crystal; symmetry; case; theory; cell volume per atom [Å³ per atom]
Fe7Ni; P2/m; -; MACE-MPA-0 (machine-learned potential); 11.8
Nb5CuAl4; P4/mmm; -; PET-OMat-S (machine-learned potential); 16.6
ordered W0.75Mo0.25S2; Imm2; external pressure of 8 GPa; r²SCAN+rVV10; 16.2
MoW6; C2/m; at 6 GPa; PBEsol; 15.3